dimer-reconstructed Si(100)-(2×1) surface with each dimer atom capped by one H, etch step (*Si)2(*SiH)SiH + NH3(g) → (*Si)2SiH(NH2) + *SiH2 (NH3 breaking the Si-Si dimer bond), in-plane supercell area: 1.18 nm2
functional: transition-state theory on rev-vdW-DF2//r2SCAN+rVV10
remark: r2SCAN+rVV10 missed its lab check on barriers
log10(rate/s⁻¹) per free site, from the gas at 1 Torr and 25 °C: -10.5
log10(rate/s⁻¹) per free site, from the gas at 1 Torr and 250 °C: -4.7
log10(rate/s⁻¹) per free site, from the gas at 1 Torr and 600 °C: -1.5
lg(k/s⁻¹) at 25 °C, reactant already adsorbed: -3.7
lg(k/s⁻¹) at 250 °C, reactant already adsorbed: 3.0

α-cristobalite SiO2(101) with 4.9 single silanols per nm², etch step (*O)3SiBr + HCl(g) → (*O)2SiBrCl + *OH (HCl breaking the Si-O back bond), 1.63 nm² cell
functional: transition-state theory on HSE06-D3(BJ)//r2SCAN+rVV10 with a ωB97M-V cluster correction
remark: r2SCAN+rVV10 missed its lab check on barriers
log10(r/s⁻¹) for barrier crossing per vacant site from the gas at 1 Torr and 25 °C: -23.9
log10(r/s⁻¹) for barrier crossing per vacant site from the gas at 1 Torr and 250 °C: -12.8
log10(r/s⁻¹) for barrier crossing per vacant site from the gas at 1 Torr and 600 °C: -6.9
log10 of the rate constant in s⁻¹ for passage from the adsorbed state through the TS at 25 °C: -19.2
log10 of the rate constant in s⁻¹ for passage from the adsorbed state through the TS at 250 °C: -5.9
log10 of the rate constant in s⁻¹ for passage from the adsorbed state through the TS at 600 °C: 1.1